Computed values

additional tungsten atom in the amorphous SiO2 matrix, mean over the most stable site of each cell by PBEsol on r²SCAN geometries (remark: not checked against measurements; a learned potential made the glass; this method may prefer other sites) => (3+/2+) level relative to the valence band maximum 0.72 eV, (2+/+) level relative to the valence band maximum 1.23 eV, (+/0) level relative to the valence band maximum 2.78 eV
wurtzite GaN (space group P63mc), F on N's site next to S on N's site, net spin 1 μB at charge +2 and 0 μB at charge +1 by HSE06 hybrid DFT (remark: one charge is never the lowest (negative U); the pair isn't bound at some charges) => (2+/+) level relative to the valence band maximum 1.56 eV, (2+/+) level's depth below the conduction band minimum 1.65 eV
4H-CSi, Y_Si defect, at a cubic (k) Si lattice site, total spin moment 1 μB in the 0 charge state and 0 μB in the -1 charge state by DD-r²SCAN => (0/−) level relative to the valence band maximum 0.96 eV, (0/−) level's depth below the conduction band minimum 2.54 eV
orthorhombic O3PbZr, Re_Pb defect, 4h Wyckoff site, 8 O neighbours, mean distance 2.73 Å by HSE06 hybrid DFT (remark: spin-orbit coupling matters here, and is left out; less sure for a partly filled d or f shell; the host's gap is unsure) => (4+/3+) level relative to the valence band maximum 1.88 eV, (4+/3+) level's depth below the conduction band minimum 2.04 eV, (3+/2+) level relative to the valence band maximum 2.13 eV, (3+/2+) level's depth below the conduction band minimum 1.80 eV, (2+/0) level relative to the valence band maximum 2.41 eV, (2+/0) level's depth below the conduction band minimum 1.51 eV
α-GeTe (space group R3m, no. 160), O_Te defect by r²SCAN+rVV10 with HSE06 band edges (remark: spin-orbit coupling matters here, and is left out; a charge may not be stable; this method missed its lab check) => (3−/4−) level relative to the valence band maximum 0.63 eV, (3−/4−) level's depth below the conduction band minimum 0.09 eV
OZn, As_O defect, overall spin moment 2 μB when the defect charge is +1, 1 μB when it is 0 by HISS (remark: this method missed its lab check) => (+/0) level relative to the valence band maximum 1.82 eV, (+/0) level's depth below the conduction band minimum 1.64 eV
zinc-blende SZn, Ni_Zn defect by DD-RSH-CAM (remark: less sure for a partly filled d or f shell; this method missed its lab check) => (0/−) level relative to the valence band maximum 3.89 eV, (0/−) level's depth below the conduction band minimum 0.20 eV [measured: SZn (phase not stated): defect level above the valence band = 2.46 eV (for Ni, acceptor (-/0), substitutional on cation site), defect level above the valence band = 2.48 eV (for Ni, single acceptor (0/-))]
AlN, As_Al defect, overall spin moment 0 μB when the defect charge is 0, 1 μB when it is -1 by DD-r²SCAN (remark: one charge is never the lowest (negative U)) => (0/−) level relative to the valence band maximum 5.12 eV, (0/−) level's depth below the conduction band minimum 1.53 eV